Computed values

fluorinated α-Al2O3(0001), with 15.3 bridging F per nm², then modified (O replaced by 2 F: 0.7 per nm²), recoil ejection of F from the surface, 1.37 nm² slab at 0 K, outermost F launched along the outward normal, 1 bond to substrate Al
functional: r2SCAN
bond length d_F–Al to the substrate before the impulse: 1.63 Å
Bader partial charge on the recoil fluorine atom before it is kicked: -0.83 e
pre-recoil average Bader net charge of the aluminum atoms bonded to it: 2.53 e

2H-molybdenum diselenide, Co_i center
functional: G0W0@r2SCAN + r2SCAN+rVV10 relaxation energies
remark: a lower state may be missing; less sure for a partly filled d or f shell; a charge may not be stable; not converged with the cell's size; not checked against measurements
acceptor ionization energy (-1/0): 0.82 eV

gas-phase dissociative ionization e⁻ + SiF3(iPr-amd) → SiF2(iPr-amd)⁺ + F + 2 e⁻, iPr-amd: N,N'-diisopropylacetamidinato
functional: B2GP-PLYP-D3(BJ)//ωB97X-D3(BJ)
remark: not checked against measurements
thermodynamic threshold energy at 0 K: 11.36 eV

pristine wurtzite ZnO(10-10), F atom (in F4W; bonded to W, and to Zn of the surface) of the adsorbed product of the step WF5* → WF4* + F* (earlier: WF6 dissociates at its bond to F), at a coverage of 0.75/nm²
functional: r2SCAN on r2SCAN+rVV10 geometries
remark: the product may have lower forms
initial-state Bader charge of F (no core hole): -0.74 e

ordered In0.75Al0.25As (P-43m, cubic), Au_Al center, atomically ordered alloy
functional: G0W0@r2SCAN + r2SCAN+rVV10 relaxation energies
remark: spin-orbit coupling matters here, and is left out; less sure for a partly filled d or f shell; a lower state may be missing; not converged with the cell's size; not checked against measurements
acceptor ionization energy (-1/0): 0.56 eV

initially bare W(110), then modified (added H: 4.7 per nm²), recoil ejection of W from the surface, kick along the outward normal to the W atom, which has 10 W-W and 2 W-H bonds to the surface and lies 1.11 Å below the highest atom, 0.85 nm² cell at 0 K, one trajectory after a recoil of 11.54 eV
functional: r2SCAN molecular dynamics
potential energy gain after 16.19 fs: 1.30 eV
potential energy gain after 31.59 fs: 2.86 eV
potential energy gain after 49.19 fs: 4.51 eV
potential energy gain after 68.99 fs: 6.27 eV
potential energy gain after 93.19 fs: 7.89 eV
potential energy gain after 123.84 fs: 9.10 eV

bilayer of PtSSe (S-Pt-Se from the bottom) sliding from AbC AcB to AbC BaC stacking, registry given bottom first, anions in caps
functional: optB86b-vdW
remark: not checked against measurements
lattice constant (fixed at the monolayer value): 3.625 Å
Δ(V_vac,top − V_vac,bottom): -186.3 mV
out-of-plane 2D switchable polarisation (magnitude of ΔPz/2): 0.825 pC/m

bare rutile SnO2(110), recoil ejection of O from the surface, kick 50° from the outward normal at a random open azimuth to the O atom, which has 2 O-Sn bonds to the surface and is outermost, 1.29 nm² cell at 0 K, one trajectory after a recoil of 7.515 eV
functional: r2SCAN molecular dynamics
site-projected magnetic moment of the O (atomic spheres) at 9.06 fs: 0.00 μB
site-projected magnetic moment of the O (atomic spheres) at 20.76 fs: 0.94 μB
site-projected magnetic moment of the O (atomic spheres) at 39.56 fs: 1.44 μB
site-projected magnetic moment of the O (atomic spheres) at 63.69 fs: 1.51 μB
site-projected magnetic moment of the O (atomic spheres) at 93.25 fs: 1.56 μB